Calculated properties

Si₀.₅Ge₀.₅(100) (2×1), H-capped on every dimer atom, with 3.3 nm⁻² of extra O added, recoil ejection of SiO from the surface, one trajectory at a recoil energy of 14.81 eV, collective outward-normal kick to SiO including bridging ligands, 3 Si-Ge and 1 O-Si surface bonds, Si 3.54 Å below the highest atom, 1.22 nm² cell, 0 K by r²SCAN molecular dynamics => force pulling the SiO back (at 69.55 fs) 0.18 eV/Å, force pulling the SiO back (at 80.13 fs) -0.20 eV/Å, force pulling the SiO back (at 92.13 fs) -0.23 eV/Å, force pulling the SiO back (at 104.11 fs) 0.50 eV/Å, force pulling the SiO back (at 115.8 fs) 0.10 eV/Å, force pulling the SiO back (at 127.72 fs) 0.01 eV/Å